Computed values

With optB88-vdW//rev-vdW-DF2, we obtain for the reaction MoOCl4* + Zn* → MoOCl3* + ZnCl* on Mo(110) precovered with 14.3 Zn per nm² (1.12 nm² cell) (remark: the same calculation in rev-vdW-DF2 missed its lab check on clean surfaces' barriers; the barrier may be too low, as DFT didn't follow the whole path; DFT didn't follow the whole path) an activation barrier from the separately adsorbed reactants of 0.14 eV.